DFT results

With HSE06, we obtain for cubic Sr2FeNbO6 [Fm-3m] a computed band-gap energy of 2.64 eV. Experimentally, Sr2FeNbO6 (Fm-3m) has a band gap of 2.06 eV (cubic double perovskite).
Calculations on tetragonal Sr3Tl [P4/mmm] (same cell size and shape as Sr3Al) with TM yield a computed band-gap energy of 0.00 eV.
Calculations on trigonal Al7Mn3 [P3m1] with r2SCAN yield a computed band-gap energy of 0.00 eV.
With optB88-vdW, we obtain for trigonal Mo3Se4Te2 [P3m1] (at a pressure of 3 GPa) a computed band-gap energy of 0.45 eV.
Calculations on α-V2O5 [Pmmn] with revPBE0 yield a computed band-gap energy of 4.02 eV. In experiments on it, the band gap is 2.2 eV.
Calculations on tetragonal Sc2FeIn [P4/mmm] with HSE06 yield a computed band-gap energy of 0.00 eV.
With LDA, we obtain for triclinic C12H10Cl2ZnN2O4 [P-1] a computed band-gap energy of 2.02 eV.
With HSE06, we obtain for orthorhombic Cs3RbOBr2 [Immm] a computed band-gap energy of 1.75 eV.
With PBEsol, we obtain for Ru9Ni [P-6m2] (-1.2% biaxial strain in the (0001) plane) a computed band-gap energy of 0.00 eV.
Calculations on monoclinic CoPtIr2Ge2Si6 [Pm] (under biaxial strain of -1% in the (001) plane) with HISS+SOC yield a computed band-gap energy of 0.00 eV.
With r2SCAN, we obtain for orthorhombic LaAuO2 [Pnnm] a computed band-gap energy of 2.63 eV.
With HSE06, we obtain for orthorhombic Li2HgSiSe4 [Fmm2] a computed band-gap energy of 2.20 eV.
With HSE06, we obtain for trigonal TiW2CrN4 [P3m1] (P3m1 ordered phase, 4% dissimilar pairs) a computed band-gap energy of 0.00 eV.
With HSEsol+SOC, we obtain for orthorhombic HfMo5 [Cmmm] a computed band-gap energy of 0.00 eV.
Calculations on tetragonal Ba2FeTaO6 [P4/mmm] (P4/mmm ordered phase, 33% dissimilar pairs) with PBEsol+DMFT yield a computed band-gap energy of 0.00 eV.
With r2SCAN, we obtain for B1 ZnS (-2.4% biaxial (001) strain at constant perpendicular cell length) a computed band-gap energy of 0.00 eV. Measurements on unstrained ZnS (phase not stated) find a band gap of 3.6 eV (bulk).